{"compound": "thermal ALD process ScBr3 → SiH2I2 for ScSi on ScSi(010) with mixed Sc/Si termination, axes c < a < b", "system": "doses: 10 Pa for 2 s then 100 Pa for 10 s, with 5 s purges", "method": "a mean-field microkinetic model on rev-vdW-DF2 (worse than guessing on published processes)", "remark": "this model missed its lab check; the model has no silicide that is richer in Si; some by-products' volatility is assumed; no growth of ScSi; that may be false, as this functional puts deposition too far uphill", "net Sc growth per cycle (400 °C) [atoms/nm²]": 0.00}